First-principles data

compound; space group; case; functional; remark; result; lab value
Al2BaS4; I422, No. 97; (100) face, 3.8 Å film; BEEF-vdW; -; calculated minimum direct band gap 2.662 eV; bulk Al2BaS4 (cubic, Pa-3): band gap = 4.1 eV
Au2Ti; I4/mmm, No. 139; -; WC; -; "near-Fermi-level density of states (DOS, window half-width ≈ 0.4 eV) 0.711 states/eV per atom; spin polarization near EF 21.72 %; largest atomic spin magnetic moment 0.257 μ_B"; -
Co3Pd2Pt; -; (100) slab, about 11 Å thick (on the ordered crystal's own axes), with Cu for the outermost Pd; DFT (r2SCAN); -; work function 4.31 eV; -
Ir4Ni; R-3m, No. 166; (10-11) face, 9.3 Å film; DFT (r2SCAN); -; near-Fermi-level density of states (DOS, window half-width ≈ 0.2 eV) 1.340 states/eV per atom; -
MoW3; I4/mmm, No. 139; (100) face, 6.7 Å film; DFT (r2SCAN); -; work function 4.83 eV; -
Ba3O9Ta2Zr; P4/mmm, No. 123; neutral Zr self-interstitial (Zr_i), 30-atom cell; DFT (PBEsol); -; near-Fermi-level density of states (DOS, window half-width ≈ 0.4 eV) 0.258 states/eV per atom; -
CoPdSi2Zr; F222, No. 22; -; DFT (PBEsol); -; "near-Fermi-level density of states (DOS, window half-width ≈ 0.4 eV) 0.624 states/eV per atom; isotropic shear modulus μ (Hill approximation) 89.18 GPa; modulus of elasticity (Hill average) 230.9 GPa; ΔE_mix vs. I4/mmm Co2ZrSi2 and I4/mmm Pd2ZrSi2 59.01 meV/atom; Poisson's ratio νH in the Hill approximation 0.295; speed of sound (longitudinal, polycrystalline) 6.497 km s⁻¹"; -
Ge4Pt3Sr2Zn; C222, No. 21; substitutional Sn on the Ge site (Sn_Ge) (site 3 of 3), 1 in 12; DFT (r2SCAN); -; "unit-cell parameter a 6.287 Å; cell parameter along the b axis 6.229 Å; lattice parameter c 10.24 Å; mean dopant–neighbour distance over the 5 closest atoms 2.779 Å; relative variation of the volume per atom 1.536 %"; -
Pt4Ti; Imma, No. 74; -; HISS; -; calculated band gap 0.00 eV; -
Ag2Cu5NiRu4; Cm, No. 8; -; DFT (PBEsol); -; volume 13.1 Å^3/atom; -
Ir2RuSi2; P-3m1, No. 164; (10-11) face, 11.4 Å film; vdW-DF-C09; doubtful: it includes the strain energy of another functional's geometry; surface energy σ 2.62 J m-2; -
HgSTe3Zn3; Amm2, No. 38; (010) face, 12.7 Å film; HISS; -; valence band maximum below the vacuum level 5.94 eV; -